At the MACE-MPA-0 (machine-learned potential) level, BePbN₂ (space group No. 122) shows a lowest q = 0 optical phonon frequency ν_opt (minus sign if imaginary) of 100.2 1/cm.
According to EAM (force field), Co₆Ag₂FeNi (space group No. 38) has a lowest q = 0 optical phonon frequency ν_opt (minus sign if imaginary) of 40.83 1/cm.
According to PET-OMat-S (machine-learned potential), LuAu₂ (space group No. 191) has a lowest q = 0 optical phonon frequency ν_opt (minus sign if imaginary) of 44.14 1/cm.
According to MACE-MPA-0 (machine-learned potential), V4CrIr5 (space group P4/mmm) has a lowest q = 0 optical phonon frequency ν_opt (minus sign if imaginary) of 43.70 1/cm.
At the LDA level, UAs (space group No. 194) shows a lowest q = 0 optical phonon frequency ν_opt (minus sign if imaginary) of 45.51 1/cm.
At the PET-OMat-S (machine-learned potential) level, CdZn3SSe3 (space group Cm) shows a lowest q = 0 optical phonon frequency ν_opt (minus sign if imaginary) of 43.26 1/cm.
According to GGA-PBEsol, Mg₂ZnBN₃ (space group No. 194) has a lowest q = 0 optical phonon frequency ν_opt (minus sign if imaginary) of 26.95 1/cm.
According to HSE06, ScMn₂ (space group No. 227) (remark: doubtful: the cell isn't fully relaxed) has a lowest q = 0 optical phonon frequency ν_opt (minus sign if imaginary) of -435.4 1/cm.
At the HSE06 level, TaRu4Al3 (space group P4/mmm) shows a lowest q = 0 optical phonon frequency ν_opt (minus sign if imaginary) of 144.1 1/cm.
At the GGA-PBEsol level, Pt₄GeTe₅ (space group No. 166) shows a lowest q = 0 optical phonon frequency ν_opt (minus sign if imaginary) of 44.84 1/cm.
According to MACE-MPA-0 (machine-learned potential), Na2CuPS4 (space group I-42m) has a lowest q = 0 optical phonon frequency ν_opt (minus sign if imaginary) of 67.99 1/cm.
According to PET-OMat-S+D3(BJ) (machine-learned potential), C9H10P2 (space group P21) (remark: doubtful: it relaxed to a cell whose proportions differ from the given one's by over 8%) has a lowest q = 0 optical phonon frequency ν_opt (minus sign if imaginary) of 19.96 1/cm.
At the MACE-MPA-0 (machine-learned potential) level, Fe₂AsTe (space group No. 194) shows a lowest q = 0 optical phonon frequency ν_opt (minus sign if imaginary) of 54.58 1/cm.
According to SevenNet-l3i5 (machine-learned potential), MnZn₃Te₂Se₂ (space group No. 35) (remark: not the ground state) has a lowest q = 0 optical phonon frequency ν_opt (minus sign if imaginary) of 48.48 1/cm.
According to r2SCAN+D3(BJ), K₂NaNF₆ (space group No. 225) has a lowest q = 0 optical phonon frequency ν_opt (minus sign if imaginary) of 77.86 1/cm, a direction-averaged optical dielectric constant of 2.635, a static refractive index n(0) averaged over directions of 1.623 and an extraordinary minus ordinary refractive index of 0.000.
At the MACE-MPA-0 (machine-learned potential) level, TlAgMnSnCl₆ (space group No. 146) shows a lowest q = 0 optical phonon frequency ν_opt (minus sign if imaginary) of 29.71 1/cm.